{"formula": "amorphous GeS2", "case": "one HCl molecule, at one cell's lowest site, centred 2.92 Å from the nearest atom of the undisturbed glass, closest contact H to S 2.12 Å", "xc": "rev-vdW-DF2 on r²SCAN+rVV10 geometries", "remark": "not checked against measurements; a learned potential made the glass; for the intact gas, which may also react with the glass", "solution energy E_sol (gas-phase reference, negative = bound) [eV]": -0.34}
{"formula": "reaction Al(CH3)* + H* → Al* + CH4* on Al/Cu-terminated η2-CuAl(001) (axes b < c < a)", "xc": "harmonic transition-state theory on rev-vdW-DF2", "remark": "this method missed its lab check on barriers", "log10 k_b (s⁻¹ per site, unit coverages) at 300 °C": -0.7}
{"formula": "monoclinic HfO2", "case": "defect pair of C incorporated on the O sublattice and Si incorporated on the Hf sublattice, O site with Hf coordination number 4 and average bond distance 2.20 Å, supercell moment 1 μB for charge +1, 0 μB for charge 0", "xc": "r2SCAN", "remark": "it has rearranged away from the named sites; one charge is never the lowest (negative U); such values missed their lab check", "emission FWHM at 0 K for electron capture in charge state +1 [eV]": 0.50}
{"formula": "amorphous 2:3:1 indium-gallium-zinc oxide", "case": "In atom (bonded to 5 O; 3.14 Å from the defect) at an O vacancy (charge +2; the missing O was bonded to 1 In and 2 Ga; nearest metals Ga at 2.2 Å, In at 2.2 Å, Ga at 2.8 Å, Zn at 3.0 Å and In at 3.1 Å)", "xc": "r2SCAN", "remark": "such values missed their lab check, which had only other elements; a learned potential made the glass; the sign means little, as η is near 1", "quadrupole coupling constant C_Q of ¹¹⁵In [MHz]": -158, "EFG asymmetry parameter η": 0.95}
{"formula": "cassiterite (SnO2)", "case": "Zn incorporated on the Sn sublattice, overall spin moment 2 μB when the defect charge is 0, 1 μB when it is -1", "xc": "HSE06", "remark": "the same atoms are lower as another defect; such energies were too low in their lab check", "vertical photoluminescence energy for electron capture at charge 0 [eV]": 0.57, "vertical optical ionization energy, electron to the conduction band, initial charge state -1 [eV]": 2.81, "optical ionization energy (vertical) for hole detrapping from charge 0 [eV]": 2.29}
{"formula": "non-crystalline In-Zn oxide of metal composition In:Zn = 2:1", "case": "In atom (neighbours O at 2.10, 2.13, 2.16, 2.16, 2.22 and 2.54 Å; nearest metal In at 3.13 Å; 2.95 Å from the defect) at interstitial H (charge +1; as a hydroxyl; nearest metals In at 2.6 Å, Zn at 2.6 Å, In at 2.7 Å, In at 2.7 Å and In at 3.0 Å)", "xc": "r²SCAN ΔSCF", "remark": "not checked against measurements; a learned potential made the glass; includes a lasting rearrangement of the glass; without the cell's charged background, about 0.2 eV higher per unit of positive charge", "core-electron binding energy shift ΔCEBE of In 3d from the In mean in the defect-free film [eV]": -0.04}
{"formula": "reaction Ta((CH3)3CN)(N(CH3)2)3(NH2)* → Ta((CH3)3CN)(N(CH3)2)3* + NH2* on N-terminated ε-TaN(10-11)", "xc": "optB88-vdW//rev-vdW-DF2", "remark": "the same calculation in rev-vdW-DF2 missed its lab check", "forward activation barrier from the adsorbed reactant [eV]": 0.23}
{"formula": "zinc blende AlN with Si on 4.17% of the cation sites and C on 4.17% of the anion sites", "case": "stress-free, one quasi-random Al46Si2C2N46 cell", "xc": "LDA", "remark": "not checked against measurements", "energy difference from the wurtzite phase, E − E_wurtzite [meV per formula unit]": 44.0}
{"formula": "non-crystalline In-Ga oxide of metal composition In:Ga = 2:1", "case": "O atom (bonded to 3 Ga; to 1 In and 2 Ga without the defect; 2.16 Å from the defect) at an O vacancy (charge 0; the missing O was bonded to 2 In and 2 Ga; nearest metals In at 1.8 Å, Ga at 1.8 Å, In at 2.1 Å, Ga at 2.3 Å and Ga at 3.7 Å)", "xc": "r2SCAN", "remark": "not checked against measurements; a learned potential made the glass; with the core hole its sign may differ", "initial-state oxygen 1s core-electron binding energy minus its mean value in the film without defects [eV]": 0.16, "ΔE_B(O 1s, initial state) with respect to the same site in the defect-free cell [eV]": 0.04}
{"formula": "cubic Mo", "sg": "Im-3m", "case": "Ru_Mo-C_i pair, supercell with 108 lattice sites", "xc": "PBEsol on rescaled r²SCAN geometries", "remark": "not checked against measurements", "binding energy E_b in the most energetically favorable arrangement identified (positive values indicate attraction) [eV]": 0.477}
{"formula": "unmodified RuAl (110) surface", "case": "ordered monolayer of the carboxylic acid C3H6O2 (R-COOH → RCOO* + ½ H2, R = ethyl), surface density 5.32 molecules per nm², 2 in each cell", "xc": "BEEF-vdW on rev-vdW-DF2 geometries", "remark": "this kind of calculation missed its lab check; r2SCAN+rVV10's magnetism here may be an artefact; such changes were mostly too negative", "work function shift relative to the uncoated surface [eV]": -1.38}
{"formula": "w-ZnO:Ca with Ca at 25% of cation sites", "case": "(0001) epitaxial film, -2% biaxial strain, alloy modeled by one Zn36Ca12O48 SQS, polarization reversal of 48 formula units along the lowest path found without constraints", "xc": "r²SCAN+rVV10", "remark": "not checked against measurements", "ferroelectric switching barrier [meV per formula unit]": 49.6}
{"formula": "rutile GeO2", "sg": "P42/mnm", "case": "Cr incorporated on the Ge sublattice, charge -1, spin 3/2, about D2h symmetry, nucleus: O with 2 Ge at 1.84 to 1.86 Å and 1 Cr at 1.94 Å, 1.94 Å from the atom with the most spin, mean of 4 alike", "xc": "HSE06", "¹⁷O isotropic hyperfine coupling constant [MHz]": 3.33, "¹⁷O anisotropic HFCC A_aniso (A∥ = A_iso + 2A_aniso) [MHz]": -1.43, "eQV_zz/h at the ¹⁷O nucleus [MHz]": 6.97, "EFG asymmetry parameter η": 0.73, "net spin within the atom's Voronoi cell [electrons]": 0.025, "integrated s spin density inside the atomic PAW sphere [electrons]": -0.001}
{"formula": "W on Hf's site near the interface of monoclinic HfO2(001) on amorphous SiO2", "case": "1.1 Å into monoclinic HfO2 from interface 2, site bonded to 7 O", "xc": "HSE06", "remark": "one site in one model; a metastable level; includes a wider rearrangement of the stack; this method missed its lab check", "trap level E_t(0/-2) above E_V of monoclinic HfO2 [eV]": 5.26}
{"formula": "bare (0001)-oriented ruthenium surface", "case": "ordered monolayer of the alkyne C12H5F17 (R-C≡CH → RCC* + ½ H2, R = 1H,1H,2H,2H-perfluorodecyl), surface density 2.27 molecules per nm², 1 in each cell", "xc": "optB88-vdW on rev-vdW-DF2 geometries", "remark": "not checked against measurements; noisy by about 0.05 eV", "Φ_bare [eV]": 5.32}
{"formula": "tetragonal ZnMgSe2", "sg": "P-4m2", "case": "Au incorporated on the Zn sublattice, atomically ordered alloy", "xc": "r²SCAN+rVV10 with HSE06 band edges", "remark": "such peaks were too low in GaN; this method missed its lab check on levels", "luminescence band maximum for radiative capture of an electron by the defect with charge 0 [eV]": 1.53}
{"formula": "amorphous 1:1:2 indium-gallium-zinc oxide", "case": "O atom (bonded to 1 In, 2 Ga and 1 Zn; 3.74 Å from the defect) at an O vacancy holding one H (charge -1; as H on metal; the missing O was bonded to 1 In, 1 Ga and 2 Zn; nearest metals In at 1.6 Å, Ga at 1.6 Å, Zn at 2.5 Å, Ga at 2.9 Å and Zn at 2.9 Å)", "xc": "r2SCAN", "remark": "not checked against measurements; a learned potential made the glass; metals trap two of the electrons, and in HSE06 such forms are almost never as stable as charge +1; without the cell's charged background, about 0.2 eV higher per unit of positive charge; with the core hole its sign may differ", "initial-state oxygen 1s core-electron binding energy minus its mean value in the film without defects [eV]": -0.16, "ΔE_B(O 1s, initial state) with respect to the same site in the defect-free cell [eV]": -0.30}
{"formula": "α-quartz SiO2", "sg": "P3221", "case": "Ir interstitial, charge +2, spin 1/2, about C1 symmetry, nucleus: O with 2 Si at 1.61 to 1.62 Å, 3.5 Å from the atom with the most spin", "xc": "HSE06", "oxygen-17 hyperfine interaction tensor eigenvalue closest to zero [MHz]": -0.56, "¹⁷O A-tensor eigenvalue of intermediate magnitude [MHz]": -0.57, "¹⁷O principal hyperfine coupling constant (largest in magnitude) [MHz]": -3.51, "core contribution to the ¹⁷O Fermi contact term [MHz]": 0.57}
{"formula": "beta-Ga2O3", "case": "defect pair of N incorporated on the O sublattice and Sn incorporated on the Ga sublattice, charge +1, spin 1/2, on the Ga site with 6 O at a mean 2.00 Å and the O site with 3 Ga at a mean 1.87 Å, about Cs symmetry, nucleus: Ga with 6 O at 1.93 to 2.09 Å, 3.42 Å from the atom with the most spin", "xc": "r²SCAN on HSE06 geometries", "remark": "the isotropic part lacks core polarization; in a test radical the isotropic part was over 25% off the all-electron value", "⁶⁹Ga isotropic hyperfine coupling [MHz]": -6.44, "axial hyperfine coupling constant b of ⁶⁹Ga (with A∥ = a + 2b) [MHz]": 0.38}
{"formula": "hexagonal NbSi2", "sg": "P6222", "case": "Ge interstitial migration", "xc": "optB86b-vdW on r²SCAN geometries", "remark": "not checked against measurements", "E_m along [001] [eV]": 0.83, "E_m (3D) [eV]": 1.17, "formation energy of the highest transition state for Ge migration, referenced to bulk Ge [eV]": 4.37, "ΔE (true interstitial − most stable form, on a host atom's site) [eV]": 0.45, "diffusion barrier between interstitial sites, excluding paths that rest on a host atom's site [eV]": 1.53}
{"formula": "zero-bias junction of FE HfO2(001) (Pca2_1) with Ti-terminated TiN(111) on both sides", "case": "8 cation planes thick, rock-salt TiN strained to fit the film, abrupt single-domain model, polarization counted from cubic fluorite, with 1 O removed for each outermost cation at its top interface, polarized away from the top interface", "xc": "RPBE on r²SCAN+rVV10 geometries", "remark": "not checked against measurements", "change in electron barrier height at the top interface relative to the stoichiometric interface [eV]": 0.18}
{"formula": "Si3N4(0001) (β phase, NH2: 6.0 nm⁻², NH: 6.0 nm⁻²)", "case": "surface N atom (bonded to H and Si, and to V of the adsorbate; donating an H bond to N; level with the adsorbate-free surface's top heavy atom) beside the adsorbed product of the step N-H* + VOCl3 → N-VOCl2* + HCl, surface concentration Γ = 0.67 nm⁻²", "xc": "r²SCAN ΔSCF on r²SCAN+rVV10 geometries", "remark": "its lab check passed, but had no case like this; the product may have lower forms; less sure, as electrons probably drifted into a level that the hole pulls down", "binding energy E_b of the nitrogen 1s level with respect to the vacuum level of the surface without adsorbates (calibrated to one measured line) [eV]": 401.63, "binding energy offset of the nitrogen 1s photoemission peak from the substrate's own peak [eV]": 1.21, "screening component of the substrate-referenced nitrogen 1s binding-energy shift [eV]": -0.31}
{"formula": "H interstitial in amorphous In-Mg-O (In:Mg = 5:1)", "case": "q = -1, H–In = 1.78 and 1.88 Å, nearest O at 2.28 Å from H", "xc": "r2SCAN", "remark": "a learned potential made the glass; this method's wavenumbers just missed their lab check", "highest H vibrational frequency in the harmonic approximation [cm^-1]": 1789, "net charge on H by Bader partitioning [e]": -0.41}
{"formula": "interstitial fluorine in a stack of amorphous Al2O3 sandwiched between Ru(0001) electrodes", "case": "interface 1, 8.2 Å from the electrode's outer plane, in the amorphous Al2O3 film, 10.5×10¹³ /cm²", "xc": "r2SCAN", "remark": "one site in one model", "defect charge state q at the Fermi level of the electrode [e]": -1, "Bader electron transfer from the defect to the electrode": -0.31, "Bader charge of the F atom [e]": -0.93, "distance from the F atom to its nearest bonded neighbour, Al [Å]": 1.790}
{"formula": "InAlP2 (P-4m2) with a substitutional Si concentration of 6.8×10²⁰/cm³ (6.25% of Al lattice sites)", "case": "ordered-alloy model without spin-orbit coupling, periodic arrangement of neutral dopant atoms, undoped bulk r2SCAN cell dimensions", "xc": "HSE06 on r²SCAN geometries", "remark": "this method missed its lab check", "calculated E_g(charged) − E_g(neutral) for the undoped host with as many extra electrons in jellium [eV]": -0.042}
{"formula": "α-Al2O3", "sg": "R-3c", "case": "C on Al's site next to Zn on Al's site, charge -1, spin 1/2, about C1 symmetry, nucleus: O with 1 C at 1.40 Å and 3 Al at 1.97 to 2.12 Å, 1.4 Å from the atom with the most spin", "xc": "DD-PBE0 on HSE06 geometries", "¹⁷O isotropic hyperfine coupling constant [MHz]": -16.9, "¹⁷O anisotropic HFCC A_aniso (A∥ = A_iso + 2A_aniso) [MHz]": -12.5, "eQV_zz/h at the ¹⁷O nucleus [MHz]": -8.72, "net spin within the atom's Voronoi cell [electrons]": 0.060}
{"formula": "amorphous 10:1:1 indium-gallium-zinc oxide", "case": "metal atom (of those within 4 Å) whose 1s level changes most at interstitial H (charge +1)", "xc": "LAK ΔSCF on r²SCAN geometries", "remark": "not checked against measurements; a learned potential made the glass; some sites aren't minima in HSE06; some sites include a lasting rearrangement of the glass", "1σ scatter in ΔE_B(In 3d) over 22 sites where the atom is In [eV]": 0.28}
{"formula": "non-crystalline Ga-Zn oxide of metal composition Ga:Zn = 2:1", "case": "O atom (bonded to 2 Ga and 1 Zn at 1.83 to 1.95 Å), quenched, defect-free, sample ID 4", "xc": "r2SCAN", "remark": "such values missed their lab check; a learned potential made the glass", "electric quadrupole coupling constant C_Q of the O-17 nucleus [MHz]": 6.11, "EFG asymmetry parameter η": 0.35}
{"formula": "Ta2AlC", "sg": "P63/mmc", "case": "Mn on Ta's site", "xc": "PBEsol on r²SCAN geometries", "remark": "not checked against measurements", "heat of solution of manganese (references: bulk Mn and bulk Ta) [eV]": 1.53}
{"formula": "amorphous In-Ga oxide (In:Ga = 1:1)", "case": "Ga atom (bonded to 5 O; 3.45 Å from the defect) at interstitial H (charge -1; as H on metal; nearest metals In at 1.8 Å, In at 2.1 Å, Ga at 2.7 Å, In at 3.2 Å and Ga at 3.4 Å)", "xc": "LAK on r²SCAN geometries", "remark": "such values missed their lab check; a learned potential made the glass; usually not the lowest form at this charge; includes a lasting rearrangement of the glass", "NQCC C_Q for Ga-71 [MHz]": -13.3}
{"formula": "wurtzite AlN", "sg": "P63mc", "case": "Hf on Al's site next to S on N's site, charge +1, spin 1/2, about Cs symmetry, nucleus: Al with 3 N at 1.85 to 1.86 Å and 1 S at 2.21 Å, 3.83 Å from the atom with the most spin", "xc": "PBEsol on HSE06 geometries", "remark": "the isotropic part lacks core polarization", "isotropic component of the aluminum-27 hyperfine interaction [MHz]": 45.4, "axial part b of the aluminum-27 hyperfine interaction (A∥ = A_iso + 2b) [MHz]": 3.77}
{"formula": "4H-SiC", "sg": "P63mc", "case": "defect pair of F incorporated on the C sublattice and a Si-on-C antisite, 4H host, spin-1/2 pair with charge 0 on two quasi-cubic carbon sites, roughly C1 symmetry", "xc": "r²SCAN on HSE06 geometries", "total net spin on carbon atoms [electrons]": 0.26, "total net spin on fluorine atoms [electrons]": 0.06, "total net spin on silicon atoms [electrons]": 0.68}